When Ni2SrB2O6 in I4/mcm, #140 is calculated with PBE+U, the volume is 12.7 Å³/atom.